{"compound": "rhombohedral AgLaNCl", "space_group": "R3m", "system": "+1% biaxial strain in the (0001) plane", "method": "PBEsol", "volume [Å³/atom]": 20}